DFT results

Within r2SCAN meta-GGA, HgBeS₂ (space group Pna2₁, orthorhombic) is found to have a single-crystal elastic constant C11 of 115 GPa, a single-crystal elastic constant C12 of 55.7 GPa, a single-crystal elastic constant C13 of 41.6 GPa, a single-crystal elastic constant C22 of 127 GPa, a single-crystal elastic constant C23 of 49.1 GPa and a single-crystal elastic constant C33 of 152 GPa.

Within r2SCAN+rVV10, MnNb₂S₆ (space group C2/m, monoclinic) is found to have a single-crystal elastic constant C46 of 1.1 GPa.

Within r2SCAN meta-GGA, CaCuGa₄ (space group Cmcm, orthorhombic) is found to have a single-crystal elastic constant C11 of 131 GPa, a single-crystal elastic constant C12 of 33.4 GPa, a single-crystal elastic constant C13 of 56.3 GPa, a single-crystal elastic constant C22 of 136 GPa, a single-crystal elastic constant C23 of 28.4 GPa and a single-crystal elastic constant C33 of 118 GPa.

CaIrPdGa₂ (space group P4/nmm, tetragonal) was studied in r2SCAN meta-GGA, where its single-crystal elastic constant C11 equals 139 GPa, its single-crystal elastic constant C12 equals 86.0 GPa, its single-crystal elastic constant C13 equals 111 GPa, its single-crystal elastic constant C33 equals 161 GPa, its single-crystal elastic constant C44 equals 34.1 GPa and its single-crystal elastic constant C66 equals 32.7 GPa.